Crystal, Space group, Case, Functional, Remark, Result
CuInTe2, I-42d, "In on Te's site, in the growth that favours it most", r²SCAN+rVV10 with HSE06 band edges, further charges may be stable, formation energy at the VBM for charge state -1 2.68 eV; formation energy at the VBM for charge state -2 4.24 eV
Mn₂Y₅Te₂, Cmcm, -, r²SCAN+rVV10, -, calculated bandgap energy 0.00 eV
rutile germanium(IV) oxide, P4₂/mnm, As–N defect pair (AsGe–NO), HSE06, -, "binding energy of the complex ((As_Ge-N_O)• formed from As_Ge• + N_O×, positive if bound) 0.18 eV; binding energy of the complex ((As_Ge-N_O)× formed from As_Ge• + N_O′, positive if bound) 0.88 eV"
zinc-blende GaAs, F-43m, As vacancy, r2SCAN, v_As can rearrange into a lower defect, trap level Et − Ev (3+/1+) -0.16 eV; trap level Et − Ev (1+/1-) 0.56 eV
Ag₂HgI₄ (silver mercuric iodide), P4̄2m, "Hg self-interstitial (Hgᵢ), μi fixed by the host's decomposition phases", r²SCAN+rVV10 with HSE06 band edges, further charges may be stable, formation energy at the VBM for charge state +2 -0.87 eV; formation energy at the VBM for charge state +1 0.11 eV; formation energy at the VBM for charge state 0 1.06 eV
wurtzite ZnO, P63mc, F on O's site next to N on O's site, HSE06, -, "binding energy of the complex (EF = Ev + Eg/2, positive if bound) 0.43 eV; binding energy of the complex (n-type limit, EF = Ec, positive if bound) 0.55 eV; binding energy of the complex (neutral defects, positive if bound) 1.69 eV"
ZrO₂ (zirconium(IV) oxide), P4₂/nmc, "Mg interstitial defect (Mgᵢ), Δμ at the growth limit of lowest defect ΔHf", r²SCAN with HSE06 band edges, further charges may be stable, formation energy at the VBM for charge state +2 -5.60 eV; formation energy at the VBM for charge state +1 -0.58 eV
HfZrO₄ (hafnium zirconate), Pc, "interstitial Be (Beᵢ) diffusion, ordered ferroelectric, 2+ charge state", r2SCAN, -, migration energy along [1 0 0] 0.94 eV; upper-bound migration barrier for 2D percolation within the (0 1 0) plane 1.18 eV; upper limit of the migration energy for three-dimensional diffusion 2.75 eV
NaFeF₃ (sodium iron trifluoride), Cmcm, "(130) face, terminated by NaF over 2 F, from the bulk band edges", HSE06, -, CBM depth below vacuum 0.64 eV
10H-carborundum, P3m1, "As substitutional on Si (AsSi), 1c site (2/3, 1/3, 0.7), most favorable growth conditions for the defect", r²SCAN with HSE06 band edges, -, formation energy with the Fermi level at midgap 1.57 eV
HoTeO₃Cl, Pnma, "(010) face, terminated by O over HoTeOCl, from the bulk band edges", r2SCAN, 4f levels left out, VBM depth below vacuum 7.60 eV
cristobalite-like GeSe2, I-42d, "(112) surface, ending in 0.5 Se (out of 2 Se) over Ge, from the bulk band edges", HSE06, -, VBM depth below vacuum 6.01 eV
GaPdHf, P6̄2c, "(0001) face, terminated by half a plane of Pd over 3 Ga and, on the other side, terminated by half a plane of Pd over Hf₃Pd", r2SCAN, -, surface energy γ̄ (mean of top and bottom surfaces) 2.07 J m-2; average isotropic surface stress (positive = tensile) 1.0 N/m
Er, P63/mmc, "(0001) surface, ending in Er over Er", r2SCAN, 4f moments left out, sphere-integrated magnetisation of the outermost erbium atoms 0.17 Bohr magnetons
CuYBaS₃, Cmcm, "(011) face, terminated by Cu over S, from the bulk band edges", r2SCAN, -, VBM depth below vacuum 5.32 eV
La2Pd2Bi, P4/mbm, "(100) surface, ending in half a plane of Bi over Pd", r²SCAN+rVV10, -, γ_surf 1.18 J m-2